Simulation summary

Formula  Space group  System  Functional  Remark  Smallest-magnitude principal value of the ¹⁷⁷Hf hyperfine tensor [MHz]  ¹⁷⁷Hf HFC principal value Aii (second largest in magnitude) [MHz]  Hafnium-177 hyperfine interaction tensor eigenvalue farthest from zero [MHz]
monoclinic HfO2  P21/c  F on O's site next to Sc on Hf's site, charge +1, spin 1/2, on the O site with 3 Hf at a mean 2.08 Å, about C1 symmetry, nucleus: Hf with 7 O at 2.04 to 2.23 Å, 2.17 Å from the atom with the most spin  HSE06  the isotropic part lacks core polarization  -16.3  -17.1  -19.2